According to PET-OMat-S (machine-learned potential), NaLaGeO4 (P4/nmm, #129) (remark: without LO-TO splitting) has a top optical phonon of 799 cm-1.

At the rVV10 level, InGeS3 (C2/m) (-1% biaxial strain in the (001) plane) (remark: without LO-TO splitting) shows a top optical phonon of 401 cm-1.

According to PET-OMAD-S (machine-learned potential), Cs2Au2HfSe3S (P1, #1) (remark: without LO-TO splitting) has a top optical phonon of 338 cm-1.

At the PET-OMAD-S (machine-learned potential) level, ordered PbS0.4Se0.6 (R3m, #160) (remark: without LO-TO splitting) shows a top optical phonon of 238 cm-1.